First-principles data

non-crystalline InGaZnO4 formed by cooling at 270 kelvin per picosecond, O atom (bonded to 2 Ga and 2 Zn; 3.63 Å from the defect) at interstitial H (charge -1; as a hydroxyl; nearest metals Zn at 2.4 Å, Zn at 2.5 Å, In at 2.7 Å, In at 2.8 Å and Ga at 3.2 Å) | r2SCAN meta-GGA (remark: such values missed their lab check; a learned potential made the glass; metals trap two of the electrons, and in HSE06 such forms are almost never as stable as charge +1) | ¹⁷O quadrupolar coupling constant C_Q -3.04 MHz | electric field gradient asymmetry parameter 0.43
amorphous In-Zn oxide (In:Zn = 1:1), O atom (bonded to 3 In and 1 Zn; 3.70 Å from the defect) at interstitial H (charge +1; as a hydroxyl; nearest metals In at 2.6 Å, In at 2.6 Å, In at 2.7 Å, In at 2.8 Å and In at 2.8 Å) | r2SCAN meta-GGA (remark: such values missed their lab check; a learned potential made the glass; includes a lasting rearrangement of the glass) | ¹⁷O quadrupolar coupling constant C_Q 1.66 MHz | electric field gradient asymmetry parameter 0.61
amorphous phase of In-Ga-Zn-O with 2:2:1 cation stoichiometry, O atom (bonded to 2 In and 2 Ga at 1.88 to 2.39 Å), quenched sample no. 3, free of defects | LAK on r²SCAN geometries (remark: such values missed their lab check; a learned potential made the glass) | ¹⁷O quadrupolar coupling constant C_Q 2.42 MHz
amorphous phase of In-Ga-Zn-O with 4:1:1 cation stoichiometry, O atom (bonded to 3 In and 1 Zn; 2.91 Å from the defect) at an O vacancy holding one H (charge +1; as H on metal; the missing O was bonded to 2 In and 1 Ga; nearest metals In at 2.0 Å, In at 2.2 Å, Ga at 2.9 Å, In at 3.3 Å and In at 3.9 Å) | HSE06 on r²SCAN geometries (remark: such values missed their lab check; a learned potential made the glass; includes a lasting rearrangement of the glass) | ¹⁷O quadrupolar coupling constant C_Q 2.91 MHz
amorphous phase of In-Ga-Zn-O with 2:1:1 cation stoichiometry, O atom (bonded to 1 In, 1 Ga and 2 Zn; 3.88 Å from the defect) at interstitial H (charge +1; as a hydroxyl; nearest metals Zn at 2.2 Å, Ga at 2.4 Å, Zn at 2.4 Å, In at 2.6 Å and In at 2.8 Å) | LAK on r²SCAN geometries (remark: such values missed their lab check; a learned potential made the glass; the sign means little, as η is near 1) | ¹⁷O quadrupolar coupling constant C_Q -2.37 MHz
amorphous phase of In-Ga-Zn-O with 10:1:1 cation stoichiometry, O atom (neighbours Ga at 1.86 Å (which has 4 O), In at 2.06 Å (5 O), In at 2.17 Å (3 O); 3.22 Å from the defect) at an O vacancy (charge 0; the missing O was bonded to 3 In; nearest metals In at 1.4 Å, In at 2.1 Å, In at 2.2 Å, In at 3.2 Å and In at 3.6 Å) | r2SCAN meta-GGA (remark: such values missed their lab check; a learned potential made the glass) | ¹⁷O quadrupolar coupling constant C_Q 6.02 MHz | electric field gradient asymmetry parameter 0.35
amorphous phase of In-Ga-Zn-O with 3:1:2 cation stoichiometry, O atom (bonded to 1 In and 3 Ga at 1.95 to 2.26 Å), quenched sample no. 2, free of defects | r²SCAN with semicore states (remark: such values missed their lab check; a learned potential made the glass) | ¹⁷O quadrupolar coupling constant C_Q 1.69 MHz
amorphous indium gallium oxide with an atomic In:Ga ratio of 1:1, O atom (bonded to 1 In and 2 Ga; 2.92 Å from the defect) at an O vacancy (charge +2; the missing O was bonded to 1 In and 2 Ga; nearest metals Ga at 1.9 Å, In at 2.5 Å, Ga at 2.7 Å, In at 3.4 Å and Ga at 3.5 Å) | HSE06 on r²SCAN geometries (remark: such values missed their lab check; a learned potential made the glass; includes a lasting rearrangement of the glass) | ¹⁷O quadrupolar coupling constant C_Q 4.58 MHz